Q: What does harmonic transition-state theory on RPBE//rev-vdW-DF2 give for the bond scission of adsorbed CH3NHCHCH2 that gives CH3NHCCH2* and H* on ruthenium (0001)?
A: The log10 of the forward rate coefficient in s⁻¹ at 200 °C is 10.6, the log10 of the forward rate coefficient in s⁻¹ at 300 °C is 11.1, the log10 of the forward rate coefficient in s⁻¹ at 400 °C is 11.5, the log10 of the reverse reaction rate per site in s⁻¹ at unit coverages and 300 °C is 7.4 and the log10 of the reactive sticking coefficient at 300 °C is -1.5.

Task: estimate the harmonic transition-state theory on optB88-vdW//rev-vdW-DF2 result for the reaction Mo((CH3)3CN)2(N(CH3)2)2* → Mo(CH3C(CH2)(CH3)N)((CH3)3CN)(N(CH3)2)2* + H* on Mo(110) precovered with 4.6 H per nm² (1.75 nm² cell) (remark: the same calculation in rev-vdW-DF2 missed its lab check on clean surfaces' barriers; may be too fast, as any rise to the separated fragments isn't counted).
Answer: log10 of the forward rate coefficient in s⁻¹ at 200 °C 4.8, log10 of the forward rate coefficient in s⁻¹ at 300 °C 6.1, log10 of the forward rate coefficient in s⁻¹ at 400 °C 7.1 and log10 of the reactive sticking probability at 300 °C, assuming no blocking by the layer 0.0

Task: estimate the harmonic transition-state theory on r2SCAN+rVV10//rev-vdW-DF2 result for the bond scission of adsorbed SiSiSi that gives Si2* and Si* on rhodium (111) (remark: the same calculation in rev-vdW-DF2 missed its lab check on barriers; an adsorbate's atoms are at most weakly bonded to each other; the slab's lower magnetic state isn't used).
Answer: log10 of the forward rate coefficient in s⁻¹ at 200 °C 10.8, log10 of the forward rate coefficient in s⁻¹ at 300 °C 11.1, log10 of the forward rate coefficient in s⁻¹ at 400 °C 11.3 and log10 of the reverse reaction rate per site in s⁻¹ at unit coverages and 300 °C 9.9